DFT results

DFT (PBEsol) predicts that Hf4Mo (I4/m) has a bulk modulus B0 of 118 GPa.
Stillinger-Weber (force field) gives Zn4SSe2Te (P3m1) a bulk modulus B0 of 85 GPa.
DFT (PBEsol) gives PdSe2F (C2221, orthorhombic) a bulk modulus B0 of 75 GPa.
DFT (PBEsol) gives Li2MgGeSe3S (P1) a bulk modulus B0 of 36 GPa.
DFT (PBEsol) predicts that In4PSb3 (P3m1, trigonal) has a bulk modulus B0 of 46 GPa.
DFT (PBEsol) gives PbSbO2F (P21/m, monoclinic) a bulk modulus B0 of 34 GPa.
PET-MAD-S 1.6+D3(BJ) (machine-learned potential) predicts that BeNbOsGa (F-43m) has a bulk modulus B0 of 203 GPa.
PET-OMAD-S (machine-learned potential) gives Sr2ZnGa3Al4 intermetallic (P-4m2, tetragonal) a bulk modulus B0 of 54 GPa.